First-principles data

Formula  Space group  System  Theory  Theoretical maximum gap around the Fermi energy [eV]  Theoretical occupied-unoccupied gap [eV]
KNbO3  Amm2  Br substituting for O (6-fold site), 1 in 18  WC  1.537  0.000